Simulation summary

Sn₂SiGe₂ (R3m), biaxial ε_∥ = -2.4%, (0001) plane; r2SCAN meta-GGA; lattice parameter a: 4.128 Å; lattice constant c: 52.89 Å; theoretical density: 5.244 g cm⁻³; mean nearest-neighbor separation: 2.523 Å; minimum first-shell distance around Si: 2.396 Å; d_max from Si to its first coordination shell: 2.574 Å
Ag7Pd2Sn2Sb (P-3m1), at 12 GPa; DFT (PBEsol); lattice parameter a: 4.508 Å; lattice constant c: 11.12 Å; theoretical density: 11.26 g cm⁻³; mean nearest-neighbor separation: 2.746 Å; average Pd-site bond length (8 nearest neighbors): 2.760 Å
Hf₂PtNiSi₄ (Pm); r2SCAN meta-GGA; lattice parameter a: 5.207 Å; unit-cell edge length b: 3.922 Å; lattice constant c: 5.757 Å; theoretical density: 10.21 g cm⁻³; mean nearest-neighbor separation: 2.503 Å; lattice angle β of the conventional cell: 91.27 deg
CuZr (Cm); r2SCAN meta-GGA; lattice parameter a: 6.567 Å; unit-cell edge length b: 8.233 Å; lattice constant c: 5.272 Å; theoretical density: 7.399 g cm⁻³; mean nearest-neighbor separation: 2.631 Å; lattice angle β of the conventional cell: 102.8 deg [experiment: CuZr (amorphous, metallic glass): density = 7.33 g/cm³]
Mg₂Ag₃Cd₃ (P6̄m2), +0.8% uniaxial deformation along [11̄00]; r2SCAN meta-GGA; lattice parameter a: 6.070 Å; lattice constant c: 4.784 Å; theoretical density: 7.757 g cm⁻³; mean nearest-neighbor separation: 2.957 Å; minimum first-shell distance around Mg: 2.949 Å; d_max from Mg to its first coordination shell: 3.040 Å
2H-GeC, biaxial ε_∥ = -2.25%, (0001) plane; DFT (PBEsol); lattice parameter a: 3.145 Å; lattice constant c: 5.321 Å; theoretical density: 6.167 g cm⁻³; mean nearest-neighbor separation: 1.941 Å; minimum first-shell distance around C: 1.941 Å; d_max from C to its first coordination shell: 1.976 Å
Se₃S₂ (Cc); rev-vdW-DF2; lattice parameter a: 8.867 Å; unit-cell edge length b: 13.10 Å; lattice constant c: 6.021 Å; theoretical density: 3.171 g cm⁻³; mean nearest-neighbor separation: 2.204 Å; lattice angle β of the conventional cell: 115.6 deg
NbVRu₄Zn₂ (P4/mmm), +0.5% uniaxial deformation along [110]; r2SCAN meta-GGA; lattice parameter a: 3.080 Å; lattice constant c: 11.81 Å; theoretical density: 10.06 g cm⁻³; mean nearest-neighbor separation: 2.618 Å; minimum first-shell distance around Nb: 2.663 Å; d_max from Nb to its first coordination shell: 2.673 Å